Calculated properties

We ran HSE06 on a H interstitial next to a Ti dopant on a Hf site in ferroelectric orthorhombic HfO2 (charge +2, spin 1/2, about C1 symmetry, nucleus: Hf with 7 O at 2.03 to 2.23 Å, 3.17 Å from the atom with the most spin) (remark: hardly checked against measurements for such a metal; the electron may be partly the host's own; the isotropic part lacks core polarization) and found that its smallest-magnitude principal value of the ¹⁷⁷Hf hyperfine tensor is -6.16 MHz, its ¹⁷⁷Hf principal hyperfine coupling constant (middle by magnitude) is -6.48 MHz and its principal component of A(¹⁷⁷Hf) with the largest absolute value is -6.86 MHz.
When a F dopant on an O site next to a F dopant on an O site in HfZrO4 (Pc, #7) (polar orthorhombic phase, Hf and Zr in alternate (001) planes, charge +1, spin 1/2, on the O site with 1 Hf and 2 Zr at a mean 2.11 Å and the O site with 2 Hf and 1 Zr at a mean 2.11 Å, about C1 symmetry, nucleus: Hf with 7 O at 2.06 to 2.32 Å, 3.27 Å from the atom with the most spin) is calculated with HSE06 (remark: hardly checked against measurements for such a metal; this charge is never the stable one; the isotropic part lacks core polarization), the smallest-magnitude principal value of the ¹⁷⁷Hf hyperfine tensor is -7.77 MHz, the ¹⁷⁷Hf principal hyperfine coupling constant (middle by magnitude) is -11.4 MHz and the principal component of A(¹⁷⁷Hf) with the largest absolute value is -13.5 MHz.